Calculated properties

* Sn2Ge2ClF7 [C2]: r2SCAN+rVV10 net moment 0.00 μB per atom
* ClGdO4W [C2/m]: r2SCAN meta-GGA (remark: the magnetic order is undecided) net moment 0.00 μB per atom
* AgCs2S4V [Fddd]: r2SCAN+rVV10 net moment 0.00 μB per atom
* AgMoS4Ta [Cmcm]: r2SCAN meta-GGA net moment 0.00 μB per atom
* O3Te [P6_3/mmc]: r2SCAN meta-GGA net moment 0.00 μB per atom
* CoH2NiTh [P6_3/mmc]: r2SCAN meta-GGA net moment 0.00 μB per atom
* N36PtTi35 [P4/mmm]: r2SCAN meta-GGA net moment 0.00 μB per atom
* As2La2Pt [P6_3/mmc]: r2SCAN+rVV10 net moment 0.00 μB per atom
* Cu2GaInTe4 [I-42m]: HSEsol net moment 0.00 μB per atom
* AlLiO8Si3 [P-1]: r2SCAN meta-GGA net moment 0.00 μB per atom
* B4CoW4 [C2/m]: r2SCAN meta-GGA net moment 0.00 μB per atom
* Ac2SSe [R-3m]: r2SCAN meta-GGA net moment 0.00 μB per atom
* Ir5Pd2 [R-3m]: r2SCAN meta-GGA net moment 0.00 μB per atom
* MnSiY [P4/nmm]: SCAN net moment 0.00 μB per atom
* FHMg9O11Zn2 [R-3m]: r2SCAN+rVV10 net moment 0.00 μB per atom
* Ag9S8Sr3 [P-3m1]: r2SCAN meta-GGA net moment 0.00 μB per atom
* BiFeMg2O6 [R3]: HSE06 hybrid DFT net moment 0.00 μB per atom
* Ni2P2U [I4/mmm]: r2SCAN meta-GGA net moment 0.00 μB per atom
* BiCuO2PbSe [P4/nmm]: r2SCAN+rVV10 net moment 0.00 μB per atom
* Cr2Mo3O12 [C2/c]: r2SCAN meta-GGA net moment 0.00 μB per atom
* AgCs2F6Y [Fm-3m]: r2SCAN+rVV10 net moment 0.00 μB per atom
* Ba3S5Sn [P4/ncc]: r2SCAN+rVV10 net moment 0.00 μB per atom
* SrPdSe [F-43m]: r2SCAN meta-GGA net moment 0.00 μB per atom
* KIn(SH)4 [I-4]: r2SCAN+rVV10 net moment 0.00 μB per atom
* Hf9N16Si8 [P-62m]: r2SCAN meta-GGA net moment 0.00 μB per atom
* Ag2GeS4Sr [Ama2]: HSE06+D3 net moment 0.00 μB per atom
* BaSrTeS [R3m]: HSE06+D3 net moment 0.00 μB per atom
* B2Co2ReV [Pmn2_1]: r2SCAN meta-GGA net moment 0.00 μB per atom
* Cu4Se3 [P6_3/m]: r2SCAN meta-GGA net moment 0.00 μB per atom
* HRa3 [P6_322]: r2SCAN meta-GGA net moment 0.21 μB per atom
* N3Sc2Ti2 [R-3m]: r2SCAN meta-GGA net moment 0.00 μB per atom
* BiFGe7O15 [P1]: HSE06 hybrid DFT net moment 0.00 μB per atom